DFT results

ωB97X-D3(BJ) run on SiH2I2 + HI → SiHI3 + H2 protolysis transition state in the gas phase, along the singlet reaction coordinate finished: forming H-H bond distance = 0.90 Å, Mayer bond order of the forming H-H bond = 0.45
ωB97X-D3(BJ) run on transition state for gas-phase oxidative addition of H2 to Ru(CH2CHCH2)2 to give RuH2(CH2CHCH2)2, 2-step reaction in the singlet state, step 2 finished: breaking H–H bond length = 1.24 Å, Mayer BO for the H-H bond that undergoes cleavage = 0.27, Ru–H distance for the shorter bond formed in the reaction = 1.57 Å, MBO of the shorter Ru–H bond formed by the reaction = 0.70, Ru–H bond length (longer bond formed by the reaction) = 1.62 Å, Ru–H bond order (Mayer) for the longer of the bonds formed in the reaction = 0.64
ωB97X-D3(BJ) run on gas-phase oxidative addition CoCp(CO) + H2 → CoH2Cp(CO) finished: length of the broken H–H bond at the product geometry = 1.75 Å, Mayer bond order of the broken H–H bond in the product = 0.04, length of the newly formed Co–H bond in the product = 1.44 Å, Mayer bond order of the new Co-H bond in the product = 0.79, Hirshfeld charge on Co in the product = 0.00 e
ωB97X-D3(BJ) run on transition state of the gas-phase oxidative addition Ru(PhEt) + H2 → RuH2(PhEt), triplet path, step 2 of 2; PhEt: ethylbenzene finished: breaking H–H bond length = 1.30 Å, Mayer BO for the H-H bond that undergoes cleavage = 0.23, r(Ru–H) for the bond made in the reaction = 1.61 Å, Mayer bond index of the Ru-H bond that the reaction creates = 0.75
ωB97X-D3(BJ) run on the transition state of the gas-phase silylation AlH(CH3)2 + SiH4 → Al(SiH3)(CH3)2 + H2, singlet path finished: forming H-H bond distance = 1.10 Å, Mayer bond order of the forming H-H bond = 0.33
ωB97X-D3(BJ) run on gas-phase H2 activation by Pt(PF3)3 through oxidative addition to yield PtH2(PF3)3 (remark: the path may end in a higher isomer of the product) finished: length of the broken H–H bond at the product geometry = 3.26 Å, Mayer bond order of the broken H–H bond in the product = 0.14, Pt-H distance (shorter new bond in the product) = 1.63 Å, Pt-H Mayer bond order (shorter new bond in the product) = 0.69, Pt-H distance (longer new bond in the product) = 1.64 Å, Pt-H Mayer bond order (longer new bond in the product) = 0.64